- Nb2S [P4/nmm]: rev-vdW-DF2 lowest Γ-point phonon frequency excluding acoustic modes (imaginary reported as negative) 77.61 1/cm
- monoclinic ordered Al₀.₅Ga₀.₅Se [No. 8], at the lattice parameters of AlGaTe₂: rVV10 lowest Γ-point phonon frequency excluding acoustic modes (imaginary reported as negative) 45.90 1/cm
- orthorhombic SnZrO₄ [No. 65]: PET-OMAD-S (machine-learned potential) lowest Γ-point phonon frequency excluding acoustic modes (imaginary reported as negative) 21.66 1/cm
- rhombohedral ordered PbS₀.₂₅Se₀.₅Te₀.₂₅ [No. 160], under 3 GPa: HSE lowest Γ-point phonon frequency excluding acoustic modes (imaginary reported as negative) 39.35 1/cm
- tetragonal Ir₂SrAs₂ [No. 139]: GGA-PBEsol lowest Γ-point phonon frequency excluding acoustic modes (imaginary reported as negative) 89.50 1/cm
- ScIn2AlN4 [Amm2], at 8 GPa: GGA-PBEsol lowest Γ-point phonon frequency excluding acoustic modes (imaginary reported as negative) 76.80 1/cm, lattice thermal conductivity at 300 K, averaged over x, y and z 50.61 W/(m·K), isotropic average of the lattice thermal conductivity tensor at 300 K in the absence of isotopic disorder 50.92 W/(m·K)
- CdZn2Se3 [Imm2], at 1 GPa: r²SCAN lowest Γ-point phonon frequency excluding acoustic modes (imaginary reported as negative) 49.76 1/cm, mean clamped-ion dielectric constant 6.469, polarization-averaged long-wavelength refractive index 2.543
- orthorhombic ordered Ba₂Zn₀.₅Cd₀.₅ [No. 65], -4.5% biaxial strain parallel to (001), zero out-of-plane strain: r²SCAN lowest Γ-point phonon frequency excluding acoustic modes (imaginary reported as negative) 35.27 1/cm
- 1T-tin(IV) sulfide: r2SCAN+D3(BJ) lowest Γ-point phonon frequency excluding acoustic modes (imaginary reported as negative) 209.4 1/cm
- tetragonal MoTa₅ [No. 123]: GGA-PBEsol lowest Γ-point phonon frequency excluding acoustic modes (imaginary reported as negative) 52.34 1/cm
- tetragonal Al₄ZnRh [No. 141]: GGA-PBEsol lowest Γ-point phonon frequency excluding acoustic modes (imaginary reported as negative) 119.1 1/cm, phonon-limited basal-plane resistivity at 300 K 10.14 μΩ cm, c-axis ρ_e-ph at 300 K 10.04 μΩ cm, EPC constant λ 0.387, electronic mean free path ℓ at 300 K 10.98 nm
- ScZr4NbSi4 [P4/m]: GGA-PBEsol lowest Γ-point phonon frequency excluding acoustic modes (imaginary reported as negative) 123.6 1/cm, phonon-limited basal-plane resistivity at 300 K 44.78 μΩ cm, c-axis ρ_e-ph at 300 K 55.01 μΩ cm, EPC constant λ 0.380, electronic mean free path ℓ at 300 K 3.855 nm
- monoclinic In₄As₂NP [No. 8], under 2 GPa: GGA-PBEsol lowest Γ-point phonon frequency excluding acoustic modes (imaginary reported as negative) 25.90 1/cm
- trigonal TiNb₃Ta₂C₆ [No. 156]: MACE-MPA-0 (machine-learned potential) lowest Γ-point phonon frequency excluding acoustic modes (imaginary reported as negative) 82.89 1/cm
- BiTeF [P3m1]: HSE06+D3 lowest Γ-point phonon frequency excluding acoustic modes (imaginary reported as negative) 78.00 1/cm
- triclinic RbAsCl₃F [No. 1], under biaxial strain of -4.5% in the (001) plane: GGA-PBEsol lowest Γ-point phonon frequency excluding acoustic modes (imaginary reported as negative) 54.07 1/cm, mean clamped-ion dielectric constant 2.889, polarization-averaged long-wavelength refractive index 1.700